First-principles data

r2SCAN+rVV10 predicts that an S atom (bonded to H and C, and to Zn of the surface) of intact adsorbed EtSH on bare zinc-blende ZnS(110) (coverage 0.82 per nm²) has a bond length S-H of 1.35 Å, a bond length S-C of 1.83 Å, a bond length S-Zn (to the surface) of 2.45 Å and a height above the adsorbate-free surface's top heavy atom of 1.8 Å.